Simulation summary

Calculations on potassium hafnium tantalum oxide (K2HfTaO6) (Fm-3m) with SevenNet-l3i5 (machine-learned potential) yield a longitudinal sound speed in the polycrystalline material of 6.471 km/s, an aggregate shear-wave velocity V_S of 3.509 km/s and a Debye temperature Θ_D from the average sound velocity of 486.0 K.
With PBEsol, we obtain for Mg2ScTi3C2Sn2 (Fmmm) a longitudinal sound speed in the polycrystalline material of 6.634 km/s, an aggregate shear-wave velocity V_S of 3.963 km/s and a Debye temperature Θ_D from the average sound velocity of 519.5 K.
With PET-OMat-S (machine-learned potential), we obtain for VCoSi (F-43m) a longitudinal sound speed in the polycrystalline material of 7.430 km/s, an aggregate shear-wave velocity V_S of 4.068 km/s and a Debye temperature Θ_D from the average sound velocity of 570.3 K.
Calculations on Al2In2PAsSb2 (Fmm2) with MACE-MPA-0 (machine-learned potential) yield a longitudinal sound speed in the polycrystalline material of 4.373 km/s, an aggregate shear-wave velocity V_S of 2.295 km/s and a Debye temperature Θ_D from the average sound velocity of 250.2 K.
Calculations on CuAg2C3N3S3 (Cm) with PBEsol yield a longitudinal sound speed in the polycrystalline material of 4.059 km/s, an aggregate shear-wave velocity V_S of 1.742 km/s and a Debye temperature Θ_D from the average sound velocity of 216.7 K.
Calculations on Mo3WC4 (Cm) with PBEsol yield a longitudinal sound speed in the polycrystalline material of 5.755 km/s, an aggregate shear-wave velocity V_S of 2.915 km/s and a Debye temperature Θ_D from the average sound velocity of 439.5 K.
Calculations on Ta3W2Mo (Cmmm) with PBEsol yield a longitudinal sound speed in the polycrystalline material of 4.787 km/s, an aggregate shear-wave velocity V_S of 2.407 km/s and a Debye temperature Θ_D from the average sound velocity of 315.9 K.
Calculations on titanium gallium nitride (TiGa3N4) (Pm-3m) with PBEsol yield a longitudinal sound speed in the polycrystalline material of 7.476 km/s, an aggregate shear-wave velocity V_S of 4.109 km/s and a Debye temperature Θ_D from the average sound velocity of 641.4 K.